Formula & Symmetry & System & Functional & net magnetization [μ_B/atom] \\
\hline
Al5Pt4Mn & P4/mmm & - & PBEsol & 0.2 \\
Pt$_2$FeCr & C2/m & - & r2SCAN & 1.5 \\
tetragonal Mn$_3$CoPtNi & P4mm & - & AM05 & 2.2 \\
hexagonal RbVBr$_3$ & P6$_3$/mmc & uniaxially strained by +1.5% along [1$\bar{1}$00] & PBEsol0 & 0.6 \\
Ba2IrO4 & P4/mmm & - & vdW-DF-cx & 0.0 \\
tetragonal NbCoSe$_2$ & P$\bar{4}$m2 & - & rVV10 & 0.1 \\
tetragonal MgMnCoPt & P4$_2$/mmc & - & r2SCAN & 1.3 \\
monoclinic CoRu$_5$Sn$_6$ & C2/m & biaxial ε$_∥$ = -2.4%, (001) plane & HSE06 & 0.4 \\